Computed values

holmium-doped HfO2, monoclinic P21/c polymorph, 12.5% cation-site substitution, 3.12% of O sites vacant as compensation, stress-free, one quasi-random Hf28Ho4O62 cell
functional: LDA
remark: not checked against measurements; 4f levels left out
theoretical band gap (counting any defect levels): 3.65 eV